Computed values

Q: What does LDA+U give for Sr2TiSnO6 (I4/m, tetragonal) (remark: doubtful)?
A: The hole mass (harmonic mean over directions) is 1.924 m_e.